Calculated properties

- bare Mo(110) against bare a-HfO2, initial uptake of bis(ethylbenzene)molybdenum with no inhibitor, precursor at 10 Pa: transition-state theory on optB88-vdW//r²SCAN+rVV10 (no better than guessing on published processes) (remark: r2SCAN+rVV10 missed its lab check on sticking probabilities; first steps on ideal surfaces, not a film's selectivity; one patch of a glass that a learned potential made; this approach missed its lab check on selectivity; uptake on Mo(110) may be too high; uptake on bare HfO2 is rough) uptake rate ratio, Mo(110) versus bare HfO2 (log10), at 250 °C 7.8, uptake rate ratio, Mo(110) versus bare HfO2 (log10), at 350 °C 7.5
- clean Ru(0001), reaction Ni(dmap)2 → C10H23N2NiO2* + H* (by C-H scission; Ni(dmap)2 = bis(1-dimethylamino-2-propoxo)nickel), 1.57 nm² cell: r²SCAN+rVV10 C–H separation at the saddle point for the bond that breaks 1.46 Å, lower bound on the imaginary frequency along the reaction coordinate at the transition state 984 1/cm, zero-point energy of the transition state less that of the separated reactants -0.26 eV